compound & symmetry & functional & phonon-induced slope of E$_g$(T) at 300 K without thermal expansion [meV/K] & fixed-lattice el-ph contribution to ΔE$_g$(ZPR) [meV] & electron-phonon renormalization of the band gap at 300 K (fixed lattice) [meV] \\
\hline
magnesium iron hydride & #225 & r²SCAN & -0.53 & -484 & -562 \\
enargite-type copper selenophosphate & - & r²SCAN & -0.07 & -26 & -33 \\
CdGaON & Pca21 & r²SCAN & -0.31 & -157 & -212 \\
SbSiTe3 & R-3 & r²SCAN & -0.26 & -41 & -101 \\